CeNiC2 (Cc) by r2SCAN meta-GGA -> largest atomic moment 0.87 μB, magnetisation 0.24 T, size of the spin polarisation at Fermi level 44 %, lead of parallel spins over the best other order 4 meV per magnetic atom
AgMnF3 (#167) by r2SCAN+U -> largest atomic moment 4.25 μB, magnetisation 0.00 T, lead of parallel spins over the best other order -25.1 meV per magnetic atom